AlSc3N4 in Cmmm / DFT-HSE06 / calculated Eg: 1.33 eV
Pb2CaSrTeS3 in Pm, on the lattice of SrCaSn2TeS3 / DFT-PBEsol / lowest zone-center optical phonon frequency (negative if imaginary): 30.78 1/cm / average ε∞: 8.456 / static refractive index n(0) averaged over directions: 2.908
γ'-MoC in P63/mmc, at 8 GPa / DFT-PBEsol / D(E) averaged from about 0.2 eV below to about 0.2 eV above EF: 0.340 states/eV per atom
AlMoV4 in P4/mmm, at 4 GPa / mTASK / D(E) averaged from about 0.2 eV below to about 0.2 eV above EF: 0.699 states/eV per atom